DFT results

crystal & space group & case & functional & result \\
\hline
LaLuCu₂O₆ (lanthanum lutetium copper oxide) & R32 & at 8 GPa & WC & theoretical bandgap 0.00 eV \\
Zr4HfAlN6 & C2/m & +1% biaxial strain in the (001) plane, other dimensions held & MVS & mean density of states in a window of roughly ±0.4 eV centred on E_F 0.251 states/eV per atom \\